Calculated properties

crystal, space group, functional, net magnetic moment μ [μ_B/atom]
CaYAlO4, "C2/m, No. 12", r²SCAN, 0.0
ScPt2Sn2, P63/mmc, r²SCAN, 0.0